Simulation summary

At the DFT-r2SCAN level, B2PAs [P-4m2] (at 8 GPa) shows a unit-cell parameter a of 3.242 angstrom, a unit-cell parameter c of 4.589 angstrom, a calculated density of 4.390 g/cm^3, an average nearest-neighbor distance of 1.970 angstrom, a shortest bond length from B to its first coordination sphere of 1.953 angstrom and a longest B–X distance (X = first-shell neighbor) of 2.020 angstrom.